Computed values

compound  space group  method  result
Y6BiAs3Se2  C2/m  r2SCAN+rVV10  mean net atomic charge of Y from Bader analysis 1.77 e; mean net atomic charge of Bi from Bader analysis -1.69 e; mean net atomic charge of As from Bader analysis -1.95 e; mean net atomic charge of Se from Bader analysis -1.53 e
C14H8MnN8  C2/c  r2SCAN+rVV10  mean net atomic charge of Mn from Bader analysis 1.58 e; mean net atomic charge of C from Bader analysis 0.66 e; mean net atomic charge of N from Bader analysis -1.43 e; mean net atomic charge of H from Bader analysis 0.08 e
barium aluminum zirconium oxide (Ba₃Al₂ZrO₈)  P3̄m1  DFT-r2SCAN  mean net atomic charge of Ba from Bader analysis 1.57 e; mean net atomic charge of Al from Bader analysis 2.54 e; mean net atomic charge of Zr from Bader analysis 2.67 e; mean net atomic charge of O from Bader analysis -1.56 e
cesium tin selenide (Cs₂SnSe₄)  C2/m  r2SCAN+rVV10  mean net atomic charge of Cs from Bader analysis 0.81 e; mean net atomic charge of Sn from Bader analysis 1.24 e; mean net atomic charge of Se from Bader analysis -0.71 e